r2SCAN+U shifted to the HSE06 gap gives rhombohedral MnCaLi$_{2}$Cl$_{6}$ in R3 a n(E ⊥ c) at 589 nm of 1.76 and an index of refraction along c at a wavelength of 589 nm of 1.75.
r²SCAN predicts that triclinic Ir$_{3}$CoCr in P$\bar{1}$ has a magnetic moment per atom of 0.00 μ_B/atom.
r²SCAN gives monoclinic In$_{5}$Ni$_{2}$La$_{4}$ in P2/m an atomic volume of 26.4 Å³ per atom.
r²SCAN predicts that hexagonal ZnLaGe in P6$_{3}$/mmc has an Im ε$_{inter}$ at ħω = 3 eV of 16 and an Im ε$_{inter}$ at ħω = 5 eV of 10.
r²SCAN gives SrRhAs2 in Cmcm a reflectance at 450 nm of 41 %, a reflectance at 550 nm of 44 %, a reflectance at 633 nm of 46 % and a reflectance at 650 nm of 47 %.
r2SCAN shifted to the HSE06 gap gives marcasite-type RuP$_{2}$ a n(0) of 3.90, an electronic contribution to the dielectric constant of 15.2, an index of refraction n for 589 nm light of 4.72, a birefringence Δn at long wavelengths of 0.371, a birefringence at a wavelength of 589 nm of 0.804 and a photon energy at which the direct absorption coefficient reaches 1 μm⁻¹ of 1.79 eV.
r2SCAN+rVV10 shifted to the HSE06 gap predicts that monoclinic AcCe$_{2}$Rb$_{3}$Se$_{6}$ in C2/m has a n(0) of 2.02, an electronic contribution to the dielectric constant of 4.09, an index of refraction n for 589 nm light of 2.08, a birefringence Δn at long wavelengths of 0.086, a birefringence at a wavelength of 589 nm of 0.100 and an Abbe number of 25.
r²SCAN predicts that rhombohedral Ga$_{4}$Pd$_{2}$CoLa in R$\bar{3}$m has a Pd 4d PDOS per atom integrated over occupied states of 9.2, an occupied Pd 4d band center relative to the Fermi level of -3.76 eV, a Ga 4s PDOS per atom integrated over occupied states of 1.1, an occupied Ga 4s band center relative to the Fermi level of -6.85 eV, a Ga 4p PDOS per atom integrated over occupied states of 2.2 and an occupied Ga 4p band center relative to the Fermi level of -3.47 eV.
r²SCAN gives monoclinic Na$_{3}$AsF$_{6}$ in P2$_{1}$/c an electron effective mass m$_{e}$* at 7° from c of 1.5 mₑ, a conduction-band effective mass along b of 1.9 mₑ and an effective mass of electrons at an angle of 7° to the normal of the (100) plane of 2.2 mₑ.
r²SCAN predicts that monoclinic HgBiYO$_{4}$ in C2/m has an atomic volume of 15.7 Å³ per atom.
r²SCAN predicts that tetragonal Zn$_{4}$CuY$_{5}$ in P4/mmm has an elastic stiffness C11 of 104 GPa, an elastic stiffness C12 of 47.0 GPa, an elastic stiffness C13 of 49.6 GPa, an elastic stiffness C33 of 102 GPa, an elastic stiffness C44 of 44.3 GPa and an elastic stiffness C66 of 45.1 GPa.
r²SCAN gives orthorhombic PbB$_{4}$S$_{7}$ in Pmn2$_{1}$ a mean Bader atomic volume of lead of 24.2 Å3, a mean Bader atomic volume of boron of 3.8 Å3 and a mean Bader atomic volume of sulfur of 22.4 Å3.